Computed values

r2SCAN gives a Ga atom (bonded to 4 O; 3.44 Å from the defect) at interstitial H (charge -1; as H on metal; nearest metals Zn at 1.8 Å, In at 1.8 Å, In at 2.7 Å, Zn at 3.3 Å and Zn at 3.3 Å) in amorphous oxide with a metal composition of In:Ga:Zn = 3:2:1 (remark: not checked against measurements; a learned potential made the glass; usually not the lowest form at this charge; without the cell's charged background, about 0.2 eV higher per unit of positive charge; with the core hole its sign may differ) an initial-state Ga 1s core-level shift (CLS) from the mean Ga binding energy in the defect-free film of 0.17 eV and a ΔEB(Ga 1s, initial state) with respect to the same site in the defect-free cell of 0.22 eV. r2SCAN predicts that a Ga atom (bonded to 4 O; 3.96 Å from the defect) at an O vacancy (charge 0; the missing O was bonded to 2 Ga and 1 Zn; nearest metals Ga at 1.4 Å, Ga at 1.6 Å, Zn at 2.3 Å, Ga at 2.8 Å and Ga at 3.2 Å) in amorphous Ga-Zn oxide (Ga:Zn = 5:1) (remark: not checked against measurements; a learned potential made the glass; with the core hole its sign may differ) has an initial-state Ga 1s core-level shift (CLS) from the mean Ga binding energy in the defect-free film of 0.42 eV and a ΔEB(Ga 1s, initial state) with respect to the same site in the defect-free cell of 0.04 eV. r2SCAN predicts that a Ga atom (bonded to 4 O; to 5 O without the defect; 2.37 Å from the defect) at an O vacancy holding two H (charge 0; as two H on metals; the missing O was bonded to 3 Ga; nearest metals Ga at 1.9 Å, Ga at 2.3 Å, Ga at 2.4 Å, Ga at 2.9 Å and Ga at 3.0 Å) in In-Ga-O in the amorphous phase (In:Ga at. ratio 1:2) (remark: not checked against measurements; a learned potential made the glass; with the core hole its sign may differ) has an initial-state Ga 1s core-level shift (CLS) from the mean Ga binding energy in the defect-free film of -0.02 eV and a ΔEB(Ga 1s, initial state) with respect to the same site in the defect-free cell of 0.31 eV. r2SCAN predicts that a Ga atom (bonded to 4 O; 3.28 Å from the defect) at interstitial H (charge -1; as H on metal; nearest metals Ga at 1.6 Å, Ga at 3.3 Å, Ga at 3.4 Å, Ga at 3.5 Å and Ga at 3.5 Å) in Ga-Zn-O in the amorphous phase (Ga:Zn at. ratio 2:1) (remark: not checked against measurements; a learned potential made the glass; usually not the lowest form at this charge; without the cell's charged background, about 0.2 eV higher per unit of positive charge; with the core hole its sign may differ) has an initial-state Ga 1s core-level shift (CLS) from the mean Ga binding energy in the defect-free film of -0.05 eV and a ΔEB(Ga 1s, initial state) with respect to the same site in the defect-free cell of 0.05 eV. r2SCAN gives a Ga atom (bonded to 4 O; 3.41 Å from the defect) at an O vacancy with two H 3.9 and 4.1 Å away (charge 0; as two H on metals; the missing O was bonded to 3 Ga; the metals nearest to the vacant site are Ga at 2.1 Å, Ga at 2.1 Å, Ga at 2.8 Å, Ga at 2.9 Å and Ga at 2.9 Å) in In-Ga-O in the amorphous phase (In:Ga at. ratio 1:5) (remark: not checked against measurements; a learned potential made the glass; includes a lasting rearrangement of the glass; with the core hole its sign may differ) an initial-state Ga 1s core-level shift (CLS) from the mean Ga binding energy in the defect-free film of 0.56 eV and a ΔEB(Ga 1s, initial state) with respect to the same site in the defect-free cell of 0.32 eV.